| Formula | Space group | Method | Remark | Highest phonon wavenumber at q = 0 (without LO–TO splitting) [1/cm] |
|---|---|---|---|---|
| Ba3Cr2S6 | I4/mmm | r2SCAN | without LO-TO splitting | 396 |